Formula	Symmetry	Functional	Calculated VBM–CBM gap [eV]
BaTa$_{2}$As$_{2}$	I4/mmm	DFT-r2SCAN	0.00
Pt2GaCrO8	Cmmm	DFT-HSE06	0.00
NiSeO$_{3}$	C2/m	DFT-HSE06	4.10
PbTcBr$_{6}$	C2/m	DFT-HSE06	2.33